Simulation summary

With DFT (r2SCAN), we obtain for the basal Shockley partial with an angle of 90° between its Burgers vector and line direction in InN [No. 186] (Burgers vector 1/3⟨1-100⟩, line along ⟨11-20⟩, glide plane (0001), lowest core structure found, dipole array with cores 12 Å apart) (remark: not checked against measurements; the cell has little or no gap, so it may not be converged) a shortest In-N bond (at the In core) of 2.14 Å, a longest In-N bond (at the In core) of 2.24 Å, a shortest In-In bond (at the In core) of 3.09 Å and a longest In-In bond (at the In core) of 3.17 Å.